Relaxed structures from a DFT study of C on Zn's site in Zn4SeS3 (P-43m)

They can include metastable forms and reference structures, such as a clean host or a free molecule. Learned potentials proposed many of the starting structures, and made any amorphous part.

A periodic cell (CS18Se6Zn23, charge +1, atomic moments summing to 0.6 μB), relaxed in r2SCAN with forces of up to 0.17 eV/Å left:
48
Lattice="-5.4591 -5.4591 5.4591 -5.4591 5.4591 5.4591 -5.4591 0 -10.9182" pbc="T T T"
Zn -6.882 1.302 -6.897
S -8.173 2.748 -5.561
Se -5.488 0.02 -5.45
S -8.327 -2.896 -5.131
Zn -9.502 1.451 -4.085
Zn -6.841 -1.382 -3.991
C -9.205 -3.761 -3.811
S -10.521 -2.89 -2.933
S -2.752 0.034 -2.778
S -8.16 0.071 -2.759
S -10.984 2.738 -2.751
Zn -12.337 1.29 -1.453
Zn -9.637 4.118 -1.46
Zn -6.822 -3.97 -1.422
Zn -9.39 -1.39 -1.441
Zn -4.036 -1.369 -1.427
Zn -6.827 1.464 -1.43
Se -10.866 -0.009 -0.087
S -8.205 2.82 -0.116
S -8.159 -2.715 0.005
Se -16.318 0.032 0.013
Se -5.457 0.021 -0.042
Zn -12.348 -1.327 1.254
Zn -9.475 1.434 1.32
Zn -9.539 -3.993 1.4
Zn -6.808 -1.388 1.391
Zn -4.06 1.389 1.388
Zn -6.882 4.103 1.352
S -13.796 0.367 2.529
S -5.44 -2.782 2.699
S -10.974 -2.62 2.67
S -2.742 -0.073 2.723
S -8.176 0.015 2.667
S -10.864 2.74 2.689
S -5.487 2.735 2.653
Zn -9.499 -1.372 4.021
Zn -6.874 1.423 3.993
Zn -4.154 4.079 4.021
Zn -6.825 -4.14 4.058
Zn -4.155 -1.435 4.054
S -8.184 -2.759 5.413
Se -10.938 0.008 5.388
Se -5.438 0.05 5.424
S -8.196 2.721 5.408
Zn -6.82 -1.422 6.703
Zn -6.843 4.086 6.737
Zn -9.498 1.372 6.795
S -8.165 -0.084 8.12

A periodic cell (CS18Se6Zn23, charge +1, atomic moments summing to 0.6 μB), relaxed in r2SCAN with forces of up to 0.12 eV/Å left:
48
Lattice="-5.4591 -5.4591 5.4591 -5.4591 5.4591 5.4591 -5.4591 0 -10.9182" pbc="T T T"
Zn -6.806 -1.354 -9.422
Zn -6.855 1.278 -6.835
Se -10.917 0.051 -5.451
S -8.119 2.725 -5.468
Se -5.489 -0.106 -5.436
Se -10.759 -5.181 -5.306
S -8.542 -2.862 -5.274
C -9.892 -3.652 -4.427
Zn -9.512 1.439 -4.055
Zn -4.076 1.348 -4.044
Zn -6.892 -1.435 -3.938
S -10.745 -2.87 -3.068
S -8.181 0.042 -2.723
S -2.708 -0.011 -2.698
S -10.924 2.735 -2.657
S -5.431 2.691 -2.711
Zn -9.407 -1.434 -1.432
Zn -4.076 -1.399 -1.388
Zn -14.861 -1.347 -1.353
Zn -12.275 1.282 -1.413
Zn -6.83 1.416 -1.353
Zn -9.412 4.053 -1.371
S -8.197 -2.806 -0.015
Se -10.898 -0.078 -0.017
Se -5.457 -0.007 0.036
S -8.153 2.713 0.06
Zn -6.901 -1.414 1.379
Zn -9.51 1.374 1.398
Zn -4.098 1.432 1.444
Zn -6.82 4.082 1.42
Zn -12.308 -1.404 1.492
S -5.473 -2.739 2.705
S -13.658 -0.064 2.723
S -8.181 0 2.751
S -2.755 -0.019 2.75
S -10.926 2.679 2.751
S -5.426 2.813 2.819
Zn -4.159 -1.381 4.044
Zn -12.353 1.28 4.026
Zn -6.879 -4.026 4.052
Zn -9.535 -1.396 4.065
Zn -6.868 1.435 4.056
S -8.214 -2.747 5.472
Se -10.886 0.017 5.482
S -8.119 2.818 5.482
Zn -6.879 -1.379 6.772
Zn -9.488 1.45 6.822
S -8.165 0.005 8.155

A periodic cell (CS18Se6Zn23, charge +2), relaxed in HSE06 with forces of up to 0.11 eV/Å left:
48
Lattice="-5.4591 -5.4591 5.4591 -5.4591 5.4591 5.4591 -5.4591 0 -10.9182" pbc="T T T"
Zn -6.84 -1.366 -9.448
S -8.226 -0.05 -8.134
Zn -6.847 1.279 -6.852
Se -10.907 0.029 -5.455
S -8.158 2.711 -5.508
Se -5.501 -0.048 -5.39
Se -10.7 -5.258 -5.242
S -8.434 -3.016 -5.169
C -9.505 -4.082 -4.054
Zn -9.504 1.408 -4.05
Zn -6.891 -1.452 -3.95
S -10.629 -3.013 -2.982
S -8.181 0.017 -2.722
S -2.696 0.029 -2.674
S -10.958 2.708 -2.698
Zn -6.869 -3.97 -1.425
Zn -9.416 -1.463 -1.443
Zn -14.914 -1.366 -1.389
Zn -4.049 -1.369 -1.374
Zn -12.324 1.273 -1.412
Zn -6.85 1.439 -1.383
Zn -9.614 4.081 -1.402
Se -10.863 -0.05 -0.065
S -8.202 -2.758 0.03
Se -5.472 0.021 0.012
S -8.19 2.817 -0.05
Zn -12.323 -1.377 1.299
Zn -9.471 1.413 1.345
Zn -6.852 -1.394 1.406
Zn -6.857 4.113 1.399
Zn -9.545 -4.053 1.466
Zn -4.108 1.41 1.456
S -13.891 0.261 2.478
S -5.435 -2.772 2.713
S -10.975 -2.663 2.717
S -8.176 0.018 2.716
S -10.872 2.719 2.719
S -5.459 2.812 2.78
Zn -9.524 -1.372 4.039
Zn -6.864 1.43 4.043
Zn -6.842 -3.999 4.089
Zn -4.159 -1.449 4.095
Se -10.956 0.03 5.395
S -8.222 -2.751 5.472
S -8.122 2.795 5.469
Zn -6.833 -1.438 6.747
Zn -9.491 1.405 6.783
S -8.157 -0.048 8.128

A periodic cell (CS18Se6Zn23, charge +1, net moment 1 μB), relaxed in HSE06 with forces of up to 0.12 eV/Å left:
48
Lattice="-5.4591 -5.4591 5.4591 -5.4591 5.4591 5.4591 -5.4591 0 -10.9182" pbc="T T T"
Zn -6.812 -1.333 -9.411
S -8.207 -0.031 -8.097
Zn -6.867 1.462 -6.839
Se -10.951 -0.008 -5.419
Se -5.544 -0.026 -5.412
S -8.236 2.732 -5.428
Se -10.63 -5.278 -5.282
S -8.344 -3.077 -5.255
C -9.118 -4.424 -4.398
Zn -12.32 -1.435 -3.974
Zn -9.517 1.368 -4.041
Zn -4.066 1.37 -4.025
Zn -6.894 -1.446 -3.945
S -10.973 -2.776 -2.732
S -8.22 -0.031 -2.691
S -2.659 0.037 -2.662
S -10.948 2.701 -2.709
Zn -6.891 -3.939 -1.455
Zn -9.623 -1.469 -1.442
Zn -14.948 -1.385 -1.4
Zn -4.025 -1.342 -1.356
Zn -12.328 1.31 -1.409
Zn -6.875 1.416 -1.407
Zn -9.64 4.078 -1.399
S -8.176 2.834 -0.053
S -8.244 -2.741 -0.008
Se -10.878 0.028 0.015
Se -5.484 0.028 0.015
Zn -12.283 -1.42 1.329
Zn -6.905 -1.392 1.376
Zn -4.065 1.391 1.441
Zn -9.468 1.456 1.374
Zn -6.832 4.115 1.4
S -13.79 0.179 2.403
S -10.936 -2.714 2.724
S -5.467 -2.74 2.691
S -8.18 0.03 2.727
S -10.857 2.763 2.745
S -5.45 2.769 2.749
Zn -9.516 -1.386 4.049
Zn -6.824 -3.952 4.116
Zn -4.189 -1.408 4.06
Zn -6.844 1.42 4.067
Se -10.965 0.053 5.373
S -8.209 -2.714 5.494
S -8.1 2.826 5.482
Zn -9.509 1.444 6.778
S -8.244 0.03 8.157

A periodic cell (CS18Se6Zn23, charge -1, net moment 1 μB), relaxed in HSE06 with forces of up to 0.14 eV/Å left:
48
Lattice="-5.4591 -5.4591 5.4591 -5.4591 5.4591 5.4591 -5.4591 0 -10.9182" pbc="T T T"
Zn -6.828 1.478 -6.906
Zn -9.469 -1.296 -6.8
S -8.219 2.722 -5.453
Se -10.871 -5.401 -5.356
C -8.262 -2.204 -5.425
Se -5.504 0.023 -5.447
S -8.342 -3.767 -5.211
Zn -7.008 -1.279 -4.076
Zn -9.563 1.431 -4.06
Zn -12.306 -1.506 -4.038
S -10.893 -2.779 -2.787
S -5.59 -2.713 -2.757
S -8.281 0.05 -2.656
S -2.761 -0.017 -2.703
S -10.986 2.741 -2.712
S -5.485 2.697 -2.695
Zn -12.154 1.103 -1.641
Zn -6.962 -4.134 -1.439
Zn -9.587 -1.502 -1.422
Zn -4.147 -1.42 -1.425
Zn -9.538 4.058 -1.351
Zn -6.902 1.404 -1.35
S -8.205 -2.752 0.026
Se -10.934 -0.079 0.048
Se -5.503 -0.019 0.027
S -8.24 2.705 0.062
Zn -9.541 -4.074 1.421
Zn -6.885 -1.429 1.445
Zn -1.427 -1.346 1.352
Zn -9.604 1.409 1.437
Zn -4.09 1.41 1.393
Zn -6.895 4.061 1.417
Zn -12.411 -1.425 1.497
S -8.249 -0.009 2.744
S -2.744 0.046 2.714
S -5.505 2.715 2.735
S -5.446 -2.704 2.801
S -13.729 -0.075 2.772
Zn -6.822 -4.132 4.113
Zn -9.562 -1.41 4.092
Zn -6.917 1.401 4.064
Zn -4.173 4.064 4.131
S -8.214 -2.756 5.437
Se -10.956 0.013 5.478
Se -5.53 0.02 5.486
S -8.247 2.743 5.452
Zn -9.565 1.428 6.878
S -8.269 -0.088 8.13

A periodic cell (CS18Se6Zn23, charge -3, net moment 1 μB), relaxed in HSE06:
48
Lattice="-5.4591 -5.4591 5.4591 -5.4591 5.4591 5.4591 -5.4591 0 -10.9182" pbc="T T T"
Zn -6.86 -1.339 -9.503
Zn -6.808 1.49 -6.99
S -8.255 2.684 -5.567
S -8.213 -2.551 -5.474
Se -5.399 0.082 -5.547
Se -10.883 -5.354 -5.363
Zn -6.883 -1.181 -4.067
Zn -9.507 1.424 -4.018
Zn -9.539 -3.78 -3.869
C -8.238 -4.541 -2.671
S -11.053 -2.49 -2.721
S -5.436 -2.505 -2.725
S -2.671 0.048 -2.685
S -8.255 0.053 -2.709
S -5.411 2.63 -2.731
S -11.064 2.664 -2.73
Zn -7.14 -3.537 -1.426
Zn -4.067 -1.267 -1.367
Zn -6.947 1.408 -1.428
Zn -12.413 1.379 -1.25
Zn -9.648 3.835 -1.32
Se -10.892 -0.039 -0.086
Se -5.504 0.074 0.061
S -8.249 2.627 0.14
S -8.294 -2.439 0.181
Zn -12.207 -1.548 1.199
Zn -6.903 4.126 1.32
Zn -9.397 -4.016 1.363
Zn -4.092 1.491 1.401
Zn -6.925 -1.296 1.525
Zn -9.738 1.361 1.466
S -2.765 0.064 2.692
S -5.513 2.818 2.724
S -5.483 -2.642 2.795
S -8.277 0.1 2.841
S -13.348 -0.759 3.003
Zn -6.85 -3.995 4.137
Zn -9.689 -1.325 4.058
Zn -4.079 -1.284 4.076
Zn -6.923 1.513 4.083
S -8.277 -2.636 5.433
Se -11.082 0.173 5.374
Se -5.533 0.093 5.454
S -8.247 2.818 5.5
Zn -9.652 1.447 6.839
Zn -6.962 -1.315 6.871
S -8.314 0.095 8.192
Zn -9.575 -1.325 9.547

A periodic cell (CS18Se6Zn23, charge -4), relaxed in HSE06:
48
Lattice="-5.4591 -5.4591 5.4591 -5.4591 5.4591 5.4591 -5.4591 0 -10.9182" pbc="T T T"
Zn -6.859 -1.342 -9.508
Zn -6.753 1.478 -6.995
Zn -9.517 -1.261 -6.848
Se -5.376 0.035 -5.564
S -8.242 2.664 -5.599
S -8.246 -2.539 -5.468
Se -10.892 -5.358 -5.373
Zn -6.877 -1.208 -4.069
Zn -9.499 1.455 -4.014
Zn -9.561 -3.836 -3.782
S -5.45 -2.505 -2.689
S -11.071 -2.45 -2.727
S -8.24 0.073 -2.72
S -2.651 0.052 -2.691
S -5.371 2.594 -2.73
S -11.09 2.656 -2.733
C -8.293 -4.602 -2.637
Zn -7.271 -3.575 -1.429
Zn -4.066 -1.257 -1.386
Zn -6.951 1.441 -1.429
Zn -9.574 3.816 -1.378
Zn -12.432 1.399 -1.207
Se -10.871 -0.029 -0.107
Se -5.495 0.088 0.058
S -8.293 -2.401 0.213
S -8.237 2.606 0.186
Zn -12.178 -1.556 1.177
Zn -9.385 -4.038 1.321
Zn -6.893 4.112 1.325
Zn -4.081 1.499 1.397
Zn -6.92 -1.261 1.539
Zn -9.78 1.375 1.489
S -2.75 0.078 2.677
S -5.502 2.811 2.734
S -5.479 -2.619 2.796
S -13.324 -0.797 2.931
S -8.289 0.112 2.857
Zn -6.842 -3.986 4.134
Zn -9.698 -1.335 4.052
Zn -6.929 1.52 4.091
S -8.268 -2.624 5.433
Se -11.092 0.159 5.372
Se -5.529 0.109 5.451
S -8.26 2.823 5.5
Zn -9.675 1.449 6.83
Zn -6.975 -1.281 6.875
S -8.331 0.118 8.199
Zn -9.564 -1.328 9.554

A periodic cell (CS18Se6Zn23, charge -2, net moment 2 μB), relaxed in HSE06:
48
Lattice="-5.4591 -5.4591 5.4591 -5.4591 5.4591 5.4591 -5.4591 0 -10.9182" pbc="T T T"
Se -5.457 -0.01 -10.793
Zn -6.828 1.478 -6.918
Zn -9.482 -1.251 -6.751
Se -5.451 0.07 -5.461
C -8.243 -2.06 -5.444
S -8.227 2.703 -5.447
S -8.324 -3.696 -5.29
Zn -6.991 -1.248 -4.137
Zn -12.292 -1.498 -4.032
Zn -9.592 1.433 -4.027
S -10.881 -2.797 -2.81
S -5.58 -2.715 -2.782
S -2.761 -0.02 -2.703
S -8.253 0.066 -2.661
S -11.028 2.703 -2.666
S -5.466 2.691 -2.693
Zn -9.541 -1.525 -1.47
Zn -12.272 1.151 -1.464
Zn -4.162 -1.426 -1.435
Zn -9.555 4.049 -1.378
Zn -6.905 1.417 -1.349
S -8.152 -2.758 0.008
Se -10.866 -0.154 0.028
Se -5.5 -0.01 0.024
S -8.25 2.704 0.063
Zn -9.504 -4.05 1.409
Zn -1.461 -1.391 1.377
Zn -9.615 1.377 1.416
Zn -4.084 1.424 1.387
Zn -6.904 4.057 1.412
Zn -12.386 -1.425 1.466
Zn -6.859 -1.439 1.452
S -8.238 -0.014 2.742
S -2.762 0.063 2.703
S -5.52 2.711 2.728
S -5.449 -2.71 2.825
S -13.709 -0.106 2.761
Zn -12.404 1.306 3.988
Zn -6.809 -4.16 4.138
Zn -9.551 -1.412 4.09
Zn -6.95 1.427 4.073
Zn -4.175 4.063 4.138
S -8.205 -2.755 5.429
Se -10.954 0.002 5.478
Se -5.577 0.068 5.493
S -8.306 2.727 5.465
Zn -9.57 1.39 6.924
S -8.263 -0.127 8.134

A periodic cell (CS18Se6Zn23, charge -2), relaxed in HSE06 with forces of up to 0.39 eV/Å left:
48
Lattice="-5.4591 -5.4591 5.4591 -5.4591 5.4591 5.4591 -5.4591 0 -10.9182" pbc="T T T"
Zn -6.812 1.481 -6.911
Zn -9.321 -1.374 -6.842
S -8.239 2.709 -5.462
Se -10.819 -5.383 -5.364
C -8.198 -2.117 -5.394
Se -5.523 0.033 -5.418
Zn -12.247 -1.51 -4.1
Zn -9.61 1.436 -4.051
Zn -7.132 -1.179 -4.021
S -10.875 -2.777 -2.796
S -5.627 -2.686 -2.735
S -2.774 -0.005 -2.696
S -11.062 2.693 -2.698
S -5.497 2.703 -2.679
S -8.319 0.139 -2.565
Zn -12.343 1.093 -1.589
Zn -7.015 -4.147 -1.482
Zn -9.592 -1.499 -1.409
Zn -4.158 -1.433 -1.423
Zn -6.913 1.458 -1.293
Zn -9.617 3.997 -1.317
S -8.197 -2.756 0.033
Se -10.937 -0.124 0.049
Se -5.501 -0.005 0.029
S -8.28 2.709 0.127
S -13.428 1.738 0.353
Zn -1.387 -1.332 1.31
Zn -9.555 -4.064 1.419
Zn -6.874 -1.43 1.446
Zn -4.07 1.43 1.377
Zn -6.909 4.072 1.435
Zn -12.443 -1.422 1.493
Zn -9.681 1.393 1.46
S -8.254 -0.011 2.739
S -2.715 0.073 2.665
S -5.502 2.713 2.721
S -5.424 -2.717 2.771
S -13.787 -0.15 2.815
Zn -6.784 -4.151 4.1
Zn -9.558 -1.411 4.086
Zn -6.892 1.377 4.062
Zn -4.151 4.086 4.106
S -8.192 -2.764 5.399
Se -10.991 -0.001 5.446
Se -5.468 -0.008 5.425
S -8.237 2.733 5.433
Zn -9.577 1.405 6.826
S -8.286 -0.15 8.022

A periodic cell (CS18Se6Zn23, charge +2), relaxed in DD-RSH-CAM with forces of up to 0.17 eV/Å left:
48
Lattice="-5.4591 -5.4591 5.4591 -5.4591 5.4591 5.4591 -5.4591 0 -10.9182" pbc="T T T"
Zn -6.835 -1.359 -9.45
S -8.226 -0.052 -8.129
Zn -6.838 1.288 -6.861
Se -10.904 0.028 -5.452
S -8.153 2.712 -5.512
Se -5.505 -0.05 -5.391
Se -10.691 -5.25 -5.233
S -8.44 -3.023 -5.163
C -9.507 -4.083 -4.056
Zn -9.504 1.415 -4.05
Zn -6.896 -1.458 -3.956
S -10.624 -3.019 -2.989
S -8.184 0.017 -2.724
S -2.693 0.03 -2.669
S -10.961 2.709 -2.693
Zn -6.875 -3.974 -1.432
Zn -9.421 -1.468 -1.448
Zn -14.916 -1.359 -1.384
Zn -4.051 -1.372 -1.375
Zn -12.333 1.282 -1.404
Zn -6.851 1.438 -1.384
Zn -9.61 4.091 -1.412
Se -10.865 -0.053 -0.07
S -8.191 2.823 -0.056
S -8.207 -2.763 0.031
Se -5.472 0.02 0.013
Zn -12.331 -1.367 1.303
Zn -9.469 1.412 1.337
Zn -6.852 -1.4 1.407
Zn -6.859 4.114 1.398
Zn -9.55 -4.056 1.47
Zn -4.109 1.409 1.464
S -13.898 0.269 2.471
S -5.429 -2.776 2.713
S -10.98 -2.657 2.714
S -8.177 0.018 2.715
S -10.871 2.715 2.714
S -5.46 2.818 2.784
Zn -9.522 -1.375 4.04
Zn -6.862 1.428 4.044
Zn -6.835 -4.002 4.095
Zn -4.151 -1.457 4.102
Se -10.959 0.03 5.39
S -8.222 -2.755 5.477
S -8.117 2.8 5.47
Zn -6.825 -1.446 6.755
Zn -9.487 1.402 6.778
S -8.153 -0.049 8.127

A periodic cell (CS18Se6Zn23, charge +1, net moment 1 μB), relaxed in DD-RSH-CAM:
48
Lattice="-5.4591 -5.4591 5.4591 -5.4591 5.4591 5.4591 -5.4591 0 -10.9182" pbc="T T T"
Zn -6.808 -1.332 -9.409
S -8.214 -0.043 -8.087
Zn -6.865 1.458 -6.837
Se -10.952 -0.02 -5.417
Se -5.549 -0.035 -5.41
S -8.229 2.74 -5.424
Se -10.625 -5.283 -5.265
S -8.348 -3.076 -5.24
C -9.135 -4.413 -4.4
Zn -12.32 -1.445 -3.977
Zn -9.521 1.368 -4.045
Zn -4.068 1.356 -4.02
Zn -6.903 -1.45 -3.945
S -10.958 -2.794 -2.743
S -8.226 -0.024 -2.689
S -10.939 2.704 -2.698
S -5.48 2.741 -2.735
S -2.647 0.044 -2.65
Zn -6.898 -3.945 -1.462
Zn -9.623 -1.473 -1.442
Zn -14.949 -1.384 -1.4
Zn -4.031 -1.338 -1.362
Zn -12.332 1.316 -1.407
Zn -6.874 1.41 -1.4
Zn -9.628 4.109 -1.416
S -8.184 2.843 -0.067
S -8.25 -2.752 -0.003
Se -10.882 0.026 0.004
Se -5.477 0.025 0.022
Zn -12.282 -1.408 1.335
Zn -6.909 -1.391 1.372
Zn -9.465 1.452 1.361
Zn -6.835 4.122 1.391
Zn -4.067 1.388 1.453
S -13.798 0.2 2.391
S -5.465 -2.734 2.681
S -8.181 0.035 2.73
S -10.854 2.756 2.739
S -5.462 2.782 2.748
Zn -9.519 -1.386 4.047
Zn -6.805 -3.949 4.127
Zn -4.182 -1.431 4.08
Zn -6.838 1.418 4.071
Se -10.962 0.058 5.367
S -8.218 -2.722 5.492
S -8.096 2.834 5.474
Zn -9.505 1.446 6.768
S -8.239 0.029 8.151

A periodic cell (CS18Se6Zn23), relaxed in DD-RSH-CAM with forces of up to 0.31 eV/Å left:
48
Lattice="-5.4591 -5.4591 5.4591 -5.4591 5.4591 5.4591 -5.4591 0 -10.9182" pbc="T T T"
S -8.211 0.015 -8.157
Zn -6.838 1.474 -6.889
Zn -9.547 -1.302 -6.782
Se -10.845 -5.345 -5.408
C -8.396 -2.417 -5.375
Se -5.535 -0.007 -5.445
S -8.209 2.744 -5.45
S -8.613 -3.882 -4.996
Zn -6.974 -1.368 -4.079
Zn -9.536 1.425 -4.076
Zn -12.329 -1.509 -4.015
Zn -4.094 1.373 -4.042
S -10.9 -2.804 -2.788
S -5.554 -2.722 -2.76
S -8.279 -0.009 -2.705
S -2.742 -0.013 -2.716
S -5.488 2.7 -2.704
S -10.941 2.771 -2.726
Zn -12.066 1.086 -1.693
Zn -6.927 -4.098 -1.412
Zn -9.598 -1.512 -1.417
Zn -4.127 -1.398 -1.427
Zn -6.899 1.373 -1.389
Zn -9.529 4.091 -1.356
S -8.218 -2.755 0.028
Se -10.933 -0.047 0.049
Se -5.502 -0.019 0.019
S -8.211 2.721 0.013
Zn -6.902 -1.41 1.43
Zn -1.402 -1.315 1.4
Zn -9.556 1.426 1.415
Zn -4.092 1.388 1.403
Zn -6.872 4.067 1.395
Zn -12.387 -1.415 1.493
S -13.717 -0.012 2.748
S -8.24 0.004 2.745
S -5.493 2.722 2.735
S -5.445 -2.685 2.78
Zn -6.855 -4.066 4.069
Zn -9.563 -1.404 4.085
Zn -6.909 1.41 4.062
Zn -4.139 4.049 4.1
S -8.227 -2.754 5.452
Se -10.93 0.035 5.48
Se -5.551 0.025 5.515
S -8.194 2.797 5.45
Zn -9.535 1.472 6.853
S -8.264 -0.038 8.153

A periodic cell (CS18Se6Zn23, charge -1, net moment 1 μB), relaxed in DD-RSH-CAM with forces of up to 0.17 eV/Å left:
48
Lattice="-5.4591 -5.4591 5.4591 -5.4591 5.4591 5.4591 -5.4591 0 -10.9182" pbc="T T T"
Zn -6.814 1.476 -6.916
Zn -9.479 -1.299 -6.808
S -8.211 2.72 -5.463
C -8.262 -2.21 -5.424
Se -5.508 0.021 -5.439
Se -10.856 -5.386 -5.337
S -8.343 -3.767 -5.201
Zn -7.005 -1.284 -4.059
Zn -9.562 1.436 -4.063
Zn -12.299 -1.516 -4.037
S -10.865 -2.802 -2.811
S -5.591 -2.716 -2.757
S -2.758 -0.017 -2.698
S -8.286 0.054 -2.65
S -10.988 2.743 -2.713
S -5.49 2.701 -2.695
Zn -12.164 1.11 -1.635
Zn -6.971 -4.136 -1.445
Zn -9.586 -1.51 -1.425
Zn -4.148 -1.421 -1.424
Zn -9.544 4.061 -1.353
Zn -6.902 1.406 -1.346
S -8.204 -2.753 0.028
Se -10.936 -0.086 0.044
Se -5.503 -0.02 0.03
S -8.242 2.71 0.062
Zn -9.542 -4.074 1.424
Zn -6.886 -1.431 1.448
Zn -1.422 -1.34 1.353
Zn -9.607 1.405 1.431
Zn -4.091 1.414 1.394
Zn -6.893 4.063 1.416
Zn -12.419 -1.42 1.497
S -8.249 -0.007 2.742
S -2.745 0.047 2.715
S -5.505 2.72 2.741
S -5.445 -2.708 2.801
S -13.753 -0.062 2.757
Zn -6.815 -4.135 4.119
Zn -9.562 -1.409 4.09
Zn -6.917 1.401 4.065
Zn -4.172 4.071 4.138
S -8.214 -2.757 5.434
Se -10.959 0.016 5.472
Se -5.531 0.02 5.489
S -8.243 2.748 5.453
Zn -9.561 1.427 6.875
S -8.268 -0.095 8.125

A periodic cell (CS18Se6Zn23, charge -3, net moment 1 μB), relaxed in DD-RSH-CAM:
48
Lattice="-5.4591 -5.4591 5.4591 -5.4591 5.4591 5.4591 -5.4591 0 -10.9182" pbc="T T T"
Zn -6.858 -1.338 -9.501
Zn -6.796 1.497 -6.991
S -8.258 2.674 -5.564
S -8.211 -2.555 -5.475
Se -5.401 0.079 -5.546
Se -10.881 -5.35 -5.357
Zn -6.889 -1.183 -4.061
Zn -9.507 1.417 -4.007
Zn -9.544 -3.779 -3.872
C -8.235 -4.549 -2.672
S -11.034 -2.465 -2.702
S -5.434 -2.508 -2.731
S -8.276 0.026 -2.689
S -2.664 0.053 -2.687
S -5.414 2.612 -2.729
S -11.068 2.662 -2.728
Zn -7.134 -3.539 -1.418
Zn -4.067 -1.264 -1.37
Zn -6.959 1.397 -1.426
Zn -9.644 3.833 -1.32
Zn -12.411 1.369 -1.25
Se -10.879 -0.053 -0.103
Se -5.502 0.073 0.063
S -8.251 2.621 0.146
S -8.319 -2.414 0.164
Zn -12.195 -1.557 1.192
Zn -6.905 4.129 1.312
Zn -9.391 -4.016 1.352
Zn -4.092 1.496 1.403
Zn -6.934 -1.294 1.52
Zn -9.744 1.348 1.463
S -2.759 0.071 2.692
S -5.513 2.827 2.721
S -5.486 -2.638 2.792
S -8.281 0.1 2.848
S -13.331 -0.761 3.006
Zn -6.849 -3.99 4.141
Zn -9.702 -1.328 4.056
Zn -4.077 -1.281 4.074
Zn -6.922 1.52 4.081
S -8.277 -2.628 5.435
Se -5.532 0.096 5.449
Se -11.088 0.185 5.37
S -8.248 2.824 5.499
Zn -9.653 1.454 6.836
Zn -6.954 -1.31 6.874
S -8.32 0.096 8.191
Zn -9.573 -1.326 9.553

A periodic cell (CS18Se6Zn23, charge -4), relaxed in DD-RSH-CAM with forces of up to 0.18 eV/Å left:
48
Lattice="-5.4591 -5.4591 5.4591 -5.4591 5.4591 5.4591 -5.4591 0 -10.9182" pbc="T T T"
Zn -6.855 -1.34 -9.504
Zn -6.731 1.481 -6.998
Zn -9.516 -1.254 -6.849
Se -5.385 0.023 -5.555
S -8.242 2.65 -5.602
S -8.252 -2.545 -5.466
Se -10.891 -5.354 -5.37
Zn -6.89 -1.217 -4.055
Zn -9.495 1.454 -3.999
Zn -9.561 -3.84 -3.784
S -5.453 -2.512 -2.683
S -11.047 -2.424 -2.711
S -8.265 0.045 -2.696
S -2.645 0.058 -2.692
S -5.371 2.571 -2.732
S -11.093 2.657 -2.725
C -8.294 -4.625 -2.636
Zn -7.266 -3.586 -1.426
Zn -4.066 -1.251 -1.386
Zn -6.967 1.437 -1.428
Zn -9.568 3.822 -1.377
Zn -12.433 1.39 -1.202
Se -10.855 -0.04 -0.128
Se -5.494 0.094 0.059
S -8.317 -2.376 0.192
S -8.245 2.603 0.196
Zn -12.154 -1.573 1.16
Zn -9.377 -4.041 1.303
Zn -6.896 4.116 1.317
Zn -4.079 1.506 1.399
Zn -6.928 -1.256 1.531
Zn -9.792 1.362 1.49
S -2.743 0.088 2.677
S -5.502 2.822 2.731
S -5.483 -2.612 2.793
S -13.297 -0.813 2.926
S -8.294 0.111 2.863
Zn -9.714 -1.338 4.046
Zn -6.842 -3.978 4.137
Zn -6.931 1.53 4.087
S -8.267 -2.613 5.434
Se -5.527 0.119 5.447
Se -11.1 0.171 5.364
S -8.261 2.832 5.501
Zn -9.679 1.458 6.825
Zn -6.965 -1.273 6.877
S -8.337 0.122 8.196
Zn -9.56 -1.328 9.56

A periodic cell (CS18Se6Zn23, charge -2, net moment 2 μB), relaxed in DD-RSH-CAM with forces of up to 0.14 eV/Å left:
48
Lattice="-5.4591 -5.4591 5.4591 -5.4591 5.4591 5.4591 -5.4591 0 -10.9182" pbc="T T T"
Se -5.446 -0.005 -10.774
Zn -6.816 1.476 -6.929
Zn -9.491 -1.255 -6.753
Se -5.45 0.072 -5.456
S -8.22 2.697 -5.455
C -8.245 -2.066 -5.44
S -8.337 -3.696 -5.27
Zn -6.986 -1.252 -4.128
Zn -12.282 -1.51 -4.032
Zn -9.591 1.435 -4.029
S -10.853 -2.823 -2.836
S -5.582 -2.717 -2.784
S -2.758 -0.017 -2.696
S -8.254 0.069 -2.659
S -11.032 2.701 -2.663
S -5.471 2.697 -2.693
Zn -9.537 -1.537 -1.48
Zn -12.282 1.154 -1.454
Zn -4.165 -1.424 -1.436
Zn -9.561 4.051 -1.381
Zn -6.905 1.42 -1.346
S -8.148 -2.758 0.009
Se -10.864 -0.164 0.02
Se -5.5 -0.007 0.027
S -8.253 2.709 0.063
Zn -9.502 -4.045 1.413
Zn -1.461 -1.391 1.381
Zn -9.62 1.374 1.409
Zn -4.085 1.429 1.389
Zn -6.903 4.062 1.41
Zn -12.394 -1.42 1.462
Zn -6.858 -1.439 1.455
S -13.732 -0.094 2.744
S -8.239 -0.01 2.738
S -2.765 0.062 2.705
S -5.52 2.718 2.732
S -5.447 -2.712 2.828
Zn -12.413 1.304 3.978
Zn -6.8 -4.163 4.147
Zn -9.552 -1.408 4.089
Zn -6.952 1.431 4.072
Zn -4.172 4.068 4.146
S -8.204 -2.755 5.425
Se -10.957 0.008 5.473
Se -5.582 0.07 5.495
S -8.308 2.732 5.465
Zn -9.566 1.389 6.925
S -8.259 -0.134 8.133
